- cubic Ba2YTaO6 (barium yttrium tantalate) (Fm-3m, no. 225), Ti_Ta: r2SCAN with HSE06 band edges (remark: The perfect crystal gains by a distortion that a defect or a carrier set off in another calculation, so it is probably unstable at 0 K, and these numbers are for the undistorted form) transition level above valence band (+1/0) 0.82 eV, transition level below conduction band (+1/0) 4.14 eV, transition level above valence band (0/-1) 0.93 eV, transition level below conduction band (0/-1) 4.04 eV, transition level above valence band (-1/-2) 4.86 eV, transition level below conduction band (-1/-2) 0.10 eV
- BaAl(BO3)F2 (P-62c), V on Al's site: hybrid DFT (HSE06) transition level above valence band (-1/-2) 8.17 eV, transition level below conduction band (-1/-2) 0.13 eV
- monoclinic Ba2Ca(BO3)2 (C2/m, no. 12), N_O, site 8j at 0.02 0.28 0.27: r2SCAN with HSE06 band edges zero phonon line (electron capture at charge 0) 3.05 eV, relaxation energy (electron capture at charge 0) 1.01 eV, mean phonon energy (electron capture at charge 0) 79 meV, lower bound on the Huang Rhys factor (electron capture at charge 0) 12.8, classical barrier to nonradiative capture (electron capture at charge 0) 1.02 eV, emission peak if radiative (electron capture at charge 0) 2.04 eV
- monoclinic BaSr3Zr4O12(010) surface (Pm, no. 6), outermost layer 2 O, subsurface 2 Zr, from the bulk band edges: DFT (r2SCAN) electron affinity 1.67 eV
- double perovskite tricalcium tellurate, Te_Ca, site 2a at 0 0 0: r2SCAN with HSE06 band edges (remark: further charges may be stable) emission width at 300 K (electron capture at charge +4) 0.64 eV
- tetragonal AgGaSiS4 (I-4, no. 82), Ga_Ag: r2SCAN with HSE06 band edges transition level above valence band (+2/+1) 1.58 eV, transition level below conduction band (+2/+1) 1.97 eV, transition level above valence band (+1/0) 1.78 eV, transition level below conduction band (+1/0) 1.77 eV, transition level above valence band (0/-2) 3.14 eV, transition level below conduction band (0/-2) 0.42 eV
- MnMo2F12 (P-1), (001) surface, ending in F over F and F, from the bulk band edges: r2SCAN+U+rVV10 electron affinity 5.97 eV
- rhombohedral AlCrF6(0001) surface (R-3, no. 148), outermost layer a half-occupied layer of Cr, subsurface 3 F, from the bulk band edges: r2SCAN+U ionization energy 9.39 eV
- tetragonal Mg2CoRh5B2 (P4/mbm, no. 127), Cu as a dilute alloying solute: DFT (r2SCAN) (remark: it replaces Co; with a chemical potential of -0.5 eV for the replaced atom) heat of solution from its element -0.67 eV
- bixbyite diindium trioxide, interstitial Mo (Mo_i) diffusion, +6 charge state: RPA+ on r2SCAN's orbitals (remark: r2SCAN's barrier changed by -0.56 eV from the smaller supercell to the larger, so it may not be converged in the cell's size; In r2SCAN another form that isn't compact lies up to 0.7 eV below the one that the barrier counts from; The lowest form's or the saddle's largest moves, in the smaller cell and then in HSE06, add up to over 0.8 Å, so HSE06's value is less sure; this method missed its lab check) migration barrier (in all three dimensions) 2.34 eV
- triclinic GeAt4O12 (P-1, no. 2), W_At, site 2i at 0.49 0.78 0.73: hybrid DFT (HSE06) transition level above valence band (+1/-1) 2.10 eV, transition level below conduction band (+1/-1) 1.21 eV
- β-trisilicon tetranitride (P63/m, no. 176), nearest-neighbor Al_Si–Si_N pair: hybrid DFT (HSE06) metastable transition level above valence band (0/-1) 3.97 eV, metastable transition level below conduction band (0/-1) 1.80 eV, metastable transition level above valence band (-1/-2) 3.47 eV, metastable transition level below conduction band (-1/-2) 2.31 eV
- triclinic Au(SeO3)Cl (P-1, no. 2), Co_Au, site 2i at 0.0 0.58 0.19, in equilibrium with the phases into which the crystal would decompose: r2SCAN+rVV10 with HSE06 band edges formation energy with Fermi level at valence band top (charge +1) 0.43 eV, formation energy with Fermi level at valence band top (charge 0) 0.99 eV, formation energy with Fermi level at valence band top (charge -1) 3.32 eV
- hexagonal Ca2PdAl3(10-11) surface (P63/mmc, no. 194), outermost layer Al, subsurface Pd: DFT (r2SCAN) work function 3.66 eV
- monoclinic Bi10O12(SeO4)3 (C2, no. 5), Sn_Bi, site 4c at 0.24 0.5 0.82, in equilibrium with the phases into which the crystal would decompose: r2SCAN with HSE06 band edges formation energy with Fermi level at valence band top (charge -1) 3.49 eV
- triclinic CuSeO4·5H2O(01-1) surface (P-1, no. 2), outermost layer O (out of O2H), subsurface H, OH, OH (out of O2H) and OH, from the bulk band edges: r2SCAN+rVV10 electron affinity 4.98 eV
- Cu2HgSiTe2S2 (C2), F on Te's site: r2SCAN with HSE06 band edges (remark: further charges may be stable) transition level above valence band (+1/-1) 0.66 eV, transition level below conduction band (+1/-1) 0.35 eV
- tetragonal CuAlBr4 (cuprous aluminum tetrabromide) (P-42c, no. 112), V_Cu: r2SCAN+rVV10 with HSE06 band edges (remark: further charges may be stable) zero phonon line (electron capture at charge 0) 3.04 eV, relaxation energy (electron capture at charge 0) 0.29 eV, mean phonon energy (electron capture at charge 0) 38 meV, lower bound on the Huang Rhys factor (electron capture at charge 0) 7.8, classical barrier to nonradiative capture (electron capture at charge 0) 6.46 eV, emission peak if radiative (electron capture at charge 0) 2.75 eV
- monoclinic Zn2Ti3O8(110) surface (C2/m, no. 12), outermost layer O, subsurface O and Zn, from the bulk band edges: DFT (r2SCAN) ionization energy 6.95 eV
- Fe0.75Sc0.25F3 (R-3c), random alloy: r2SCAN+U mixing energy 5.4 meV/atom, interaction parameter 0.115 eV per shared site, net spin moment 0.00 μB/atom, density 3.42 g/cm³, volume above Vegard's law -1.4 %
- rhombohedral Zn4SeS3 (R3m, no. 160), F_Se, in the growth that favours it most: r2SCAN with HSE06 band edges (remark: further charges may be stable) formation energy with Fermi level at valence band top (charge +1) -0.54 eV, formation energy with Fermi level at valence band top (charge -1) 3.47 eV, formation energy with Fermi level at valence band top (charge -2) 7.03 eV
- orthorhombic CaB4S7 (Pmn21, no. 31), V_Ca: r2SCAN with HSE06 band edges emission width at 300 K (electron capture at charge -1) 0.35 eV
- hexagonal YMgAg (P-62m, no. 189), Si as a dilute alloying solute: DFT (r2SCAN) (remark: it replaces Ag; with a chemical potential of -0.63 eV for the replaced atom) heat of solution from its element -1.82 eV
- orthorhombic LaPtZn3(101) surface (Cmcm, no. 63), outermost layer a half-occupied layer of LaPtZn, subsurface Zn: DFT (r2SCAN) surface energy 1.31 J/m2
- CaCu2GaF8 (C2/m), (11-1) surface, ending in half a plane of Ca over F: DFT (r2SCAN) moment within spheres of topmost atoms (Cu) 0.33 μB
- cubic TiFeIrAl (F-43m, no. 216), Si_Al, in the growth that favours it most: r2SCAN with HSE06 band edges formation energy with Fermi level at valence band top (charge +1) -0.27 eV, formation energy with Fermi level at valence band top (charge 0) 1.34 eV
- C49 titanium disilicide(001) surface, outermost layer TiSi2, subsurface TiSi2: DFT (r2SCAN) work function 4.49 eV; vs expt.: TiSi2 (Fddd): work function 3.95 eV
- monoclinic Cs2Ac2ZrSe6 (C2/m, no. 12), N_Se, site 4i at 0.23 0 0.31, in the growth that favours it most: r2SCAN+rVV10 with HSE06 band edges formation energy with Fermi level at valence band top (charge +2) 1.96 eV, formation energy with Fermi level at valence band top (charge +1) 2.27 eV, formation energy with Fermi level at valence band top (charge 0) 2.73 eV, formation energy with Fermi level at valence band top (charge -1) 3.47 eV
- MgGa4O7 (C2/c): DFT (r2SCAN) volume 12.3 Å³/atom
- rhombohedral CaSnF6 (R-3, no. 148), H_i: DD-RSH-CAM transition level above valence band (+1/-1) 9.90 eV, transition level below conduction band (+1/-1) 3.33 eV
- orthorhombic HfZrO4 (hafnium zirconate) (Cmmm, no. 65), Ta_Zr: DD-RSH-CAM zero phonon line (hole capture at charge 0) 5.00 eV, relaxation energy (hole capture at charge 0) 1.28 eV, mean phonon energy (hole capture at charge 0) 82 meV, lower bound on the Huang Rhys factor (hole capture at charge 0) 15.6, classical barrier to nonradiative capture (hole capture at charge 0) 2.72 eV, emission peak if radiative (hole capture at charge 0) 3.72 eV
- La2NiPt0.5Mn0.5O6 (P21/c, no. 14), random-alloy phase: r2SCAN+U energy of formation -2.65 eV/atom